With r2SCAN + SOC, we obtain for CeBr3Cl (Imma) a r2SCAN gap with the coupling of 0.74 eV.

Calculations on ScRb2F5 (C2/m) with r2SCAN + SOC yield a r2SCAN gap with the coupling of 7.45 eV.

With r2SCAN + SOC, we obtain for SrBiO5As (P-1) a r2SCAN gap with the coupling of 3.56 eV.

With r2SCAN + SOC, we obtain for SnTl2Cs2Br6 (C2/m) a r2SCAN gap with the coupling of 2.58 eV.

Calculations on KSc5S8 (C2/m) with r2SCAN + SOC yield a r2SCAN gap with the coupling of 1.88 eV.

Calculations on LaIO5 (C2/c) with r2SCAN + SOC yield a r2SCAN gap with the coupling of 1.91 eV.

With r2SCAN + SOC, we obtain for TlScGeBr6 (P312) a r2SCAN gap with the coupling of 2.65 eV.

With r2SCAN + SOC, we obtain for anti-Ruddlesden-Popper Ba4Sb2O (I4/mmm) a r2SCAN gap with the coupling of 0.76 eV.